Simulation summary

| Crystal | System | Method | Remark | Thermodynamic threshold (T = 0 K) [eV] |
|---|---|---|---|---|
| electron-impact ion-pair formation from gas-phase Ir(NH3) giving NH3⁺ + Ir⁻ | - | CCSD(T)//ωB97X-D3(BJ) | not checked against measurements | 9.53 |
| the gas-phase dissociative ionization e⁻ + BF2(OH) → BF(OH) + F⁺ + 2 e⁻ | - | PBE0-D3(BJ)//ωB97X-D3(BJ) | not checked against measurements | 24.49 |
| gas-phase dissociative electron attachment e⁻ + V(OMe)3 → V(OMe)2⁻ + OCH3 | - | r2SCAN-D4//ωB97X-D3(BJ) | not checked against measurements | 3.29 |
| e + IF7 → F + IF6+ + 2e (dissociative ionization, gas phase) | - | PBE0-D3(BJ)//ωB97X-D3(BJ) | not checked against measurements | 11.83 |
| gas-phase ion-pair formation e⁻ + PhCF3 → C7H5F2⁺ (SMILES F[C](F)c1ccccc1) + F⁻ + e⁻ | parent molecule: trifluoromethylbenzene | PBE0-D3(BJ)//ωB97X-D3(BJ) | not checked against measurements | 8.58 |
| H⁻ + WHF⁺ ion-pair channel of gas-phase WH2F under electron impact | - | r2SCAN-D4//ωB97X-D3(BJ) | not checked against measurements | 10.67 |
| gas-phase dissociative electron attachment e⁻ + WO2(OiPr)2 → WO(OiPr)2⁻ + O | - | PBE0-D3(BJ)//ωB97X-D3(BJ) | not checked against measurements | 6.49 |
| gas-phase ion-pair formation e⁻ + Al(NEtMe2) → Al⁻ + NEtMe2⁺ + e⁻ | - | CCSD(T)//ωB97X-D3(BJ) | not checked against measurements | 7.92 |
| O⁻ + V(OH)⁺ ion-pair channel of gas-phase VO(OH) under electron impact | - | CCSD(T)//ωB97X-D3(BJ) | not checked against measurements; some of this molecule's thresholds have a large triples correction | 12.08 |
| the gas-phase dissociative electron attachment e⁻ + SnMe(OMe) → SnMe⁻ + OCH3 | - | PBE0-D3(BJ)//ωB97X-D3(BJ) | not checked against measurements | 2.25 |
| the gas-phase dissociative ionization e⁻ + MoH2F4 → MoHF4 + H⁺ + 2 e⁻ | - | PBE0-D3(BJ)//ωB97X-D3(BJ) | not checked against measurements | 15.12 |
| e + CBr3I → I + CBr3+ + 2e (dissociative ionization, gas phase) | - | r2SCAN-D4//ωB97X-D3(BJ) | - | 9.23 |